Q: What does PBE give for the (11-20) face of CaMgS2 [No. 166] (7.7 Å thick layer)?
A: The E_vac − E_CBM is 2.51 eV.